DFT results

| formula | case | functional | remark | result |
|---|---|---|---|---|
| vacuum-separated ZrO$_{2}$ (010) slab containing 6 cation layers and constructed from the monoclinic structure (space group P21/c) | HCl adsorbed on both faces, 1 per 27 Å² on each | one-shot HSE06 on r²SCAN+rVV10 orbitals and geometries | this method missed its lab check; sensitive to the arrangement of H; the k-mesh can miss a band edge | ionisation energy (from the bulk band edge, mean of both faces) 9.10 eV |
| a free-standing (100) film of 3 cation layers cut from antipolar orthorhombic (Pbca) Hf0.5Zr0.5O2 | indexed on a 10.0 × 5.2 × 5.1 Å cell, Hf and Zr in alternate planes, bare | HSE06 on r²SCAN+rVV10 geometries | not checked against measurements; it may have no barrier to the lower form; only metastable; the k-mesh can miss a band edge | ionisation energy (face with the higher vacuum level) 8.08 eV; ionisation energy (face with the lower vacuum level) 7.85 eV; electron affinity (face with the higher vacuum level) 3.12 eV; electron affinity (face with the lower vacuum level) 2.89 eV; computed band gap (counting any surface states) 5.0 eV |
| vacuum-separated HfO$_{2}$ (111) slab containing 5 cation layers and constructed from the monoclinic structure (space group P21/c) | bare 2×1 slab | one-shot HSE06 on r²SCAN+rVV10 orbitals and geometries | this method missed its lab check; the k-mesh can miss a band edge | ionisation energy (from the bulk band edge, mean of both faces) 8.10 eV |